Computed values

1. YPSe4 (P-1, triclinic), 2D sheet, 1 monolayer: LDA directionally averaged hole effective mass (harmonic mean) 1.061 m_0
2. ordered La2Te0.75S2.25 (C2, monoclinic): r2SCAN directionally averaged hole effective mass (harmonic mean) 1.526 m_0, ΔH_mix relative to La2Te3 (Fddd) and La2S3 (Fddd) 8.235 meV/atom
3. InGaSSe2 (R3m): LDA directionally averaged hole effective mass (harmonic mean) 0.496 m_0
4. CdAt2 (R-3m), sheet, 1 layer: r2SCAN+rVV10 directionally averaged hole effective mass (harmonic mean) 0.580 m_0
5. Bi2Sb2STe5 (Cm), sheet, 1 layer: r2SCAN+D3(BJ) directionally averaged hole effective mass (harmonic mean) 0.457 m_0
6. NiSiSe (Pca21, orthorhombic): r2SCAN (remark: doubtful: the gap is so narrow that the bands may be inverted) directionally averaged hole effective mass (harmonic mean) 0.369 m_0
7. AlAuS2 (P42/m, tetragonal): r2SCAN directionally averaged hole effective mass (harmonic mean) 0.929 m_0
8. MoSSe (Pnnm, orthorhombic): rVV10 directionally averaged hole effective mass (harmonic mean) 0.881 m_0
9. LiBiBaSSe2 (Cmcm, orthorhombic): PBEsol directionally averaged hole effective mass (harmonic mean) 0.343 m_0
10. Ga2TeS4 (C2/m, monoclinic): rev-vdW-DF2 directionally averaged hole effective mass (harmonic mean) 0.569 m_0, G_VRH 15.99 GPa, Hill Young's modulus E_H 38.70 GPa, ω_max(Γ) of the simulation cell 385.8 cm^-1, Poisson's ratio ν_H in the Hill approximation 0.210
11. molybdenum(IV) telluride (P-6m2, hexagonal): r2SCAN+rVV10 (remark: doubtful) directionally averaged hole effective mass (harmonic mean) 1.849 m_0
12. CdCaI4 (C2/m, monoclinic): LDA (remark: doubtful) directionally averaged hole effective mass (harmonic mean) 0.765 m_0
13. Ga2AlInP3As (Pm, monoclinic): HSE12 directionally averaged hole effective mass (harmonic mean) 0.296 m_0
14. TlLi2AsSe3S (Cm, monoclinic): PBEsol directionally averaged hole effective mass (harmonic mean) 0.434 m_0, G_VRH 12.91 GPa, Hill Young's modulus E_H 33.44 GPa, ω_max(Γ) of the simulation cell 379.6 cm^-1, ΔH_mix relative to Li2TlAsS4 (I-42m) and Li2TlAsSe4 (I-42m) 1.262 meV/atom, Poisson's ratio ν_H in the Hill approximation 0.295
15. Cu2Bi2SrBaS6 (Amm2, orthorhombic): PBEsol (remark: doubtful) directionally averaged hole effective mass (harmonic mean) 1.605 m_0
16. ordered PtSe0.75S0.25 (P-1, triclinic): r2SCAN directionally averaged hole effective mass (harmonic mean) 0.685 m_0, ΔH_mix relative to PtS (P42/m) and PtSe (P42/m) 4.356 meV/atom
17. Zn2HgS2Se (R3m, rhombohedral): r2SCAN directionally averaged hole effective mass (harmonic mean) 0.258 m_0
18. CuCaTeF (P4/nmm, tetragonal): SOGGA directionally averaged hole effective mass (harmonic mean) 0.440 m_0
19. Cu4C4N4TeSeS2 (Cm, monoclinic): PBEsol directionally averaged hole effective mass (harmonic mean) 0.483 m_0, ΔH_mix relative to Cu2C2N2SeS (Pm) and Cu2C2N2TeS (Pm) 1.578 meV/atom
20. Mg2Al2S2Se3 (P-3m1): LDA directionally averaged hole effective mass (harmonic mean) 0.522 m_0
21. Bi4S3O3 (Cc, monoclinic): PBEsol directionally averaged hole effective mass (harmonic mean) 0.949 m_0
22. Bi2SSeTe (P21/m): rev-vdW-DF2 (remark: doubtful: the gap is so narrow that the bands may be inverted) directionally averaged hole effective mass (harmonic mean) 0.168 m_0
23. barium aluminum sulfide (Cccm, orthorhombic): PBEsol directionally averaged hole effective mass (harmonic mean) 0.801 m_0, G_VRH 19.80 GPa, Hill Young's modulus E_H 50.26 GPa, Poisson's ratio ν_H in the Hill approximation 0.269, polycrystalline longitudinal sound velocity 4.542 km/s, transverse wave speed c_T in a polycrystalline solid 2.553 km/s
24. K2PbW2O8 (R-3m): r2SCAN directionally averaged hole effective mass (harmonic mean) 1.152 m_0